Computed values

r²SCAN+rVV10 run on C₁₅H₁₀Br₂ClHgN₃O in #2 finished: magnitude of CQ(Cl) = 68.3 MHz, highest ν_NQR(Cl) = 34.2 MHz
r²SCAN+rVV10 shifted to the HSE06 gap run on K₂NbBr₆ in #139 finished: ordinary index no at 589 nm (E ⊥ c) = 2.01, refractive index for 589 nm light polarised parallel to the c-axis = 2.17
r²SCAN+rVV10 run on BaZnSiS₄ in #43 finished: avg. Bader vol. (Ba) = 26.6 Å3, avg. Bader vol. (Zn) = 13.5 Å3, avg. Bader vol. (Si) = 5.7 Å3, avg. Bader vol. (S) = 31.0 Å3
r²SCAN run on YGeS in I4/mmm finished: ΔEf = -1.51 eV atom⁻¹
r²SCAN run on La₂Cu₃GaAl₄ in #115 finished: V/N = 19.0 Å³/atom
r²SCAN run on K2MgCuH5 in Cmc21 finished: effective hole mass parallel to a = 0.73 mₑ, m*h,∥c = 2.4 mₑ, m*h,b = 4.7 mₑ
r²SCAN+rVV10 run on YInSe₂ in #166 finished: electron DOS effective mass = 3.1 mₑ, effective density of states at the conduction band edge at room temperature = 1.4e+20 cm^-3, E_CB2 − E_CB1 = 0.04 eV, mh* = 0.23 mₑ, valence-band density-of-states effective mass = 0.26 mₑ, effective density of states for holes at room temperature = 3.3e+18 cm^-3
r²SCAN+rVV10 run on Sr₃InP in #12 (remark: metallic, and in good metals electrons carry most of the heat) finished: B/G = 2.11, longitudinal wave speed cL = 3.14 km/s, S-wave velocity VS = 1.69 km/s, mean acoustic wave velocity = 1.89 km/s, Debye temp. = 169 K, glass limit of κ_lat = 0.33 W/mK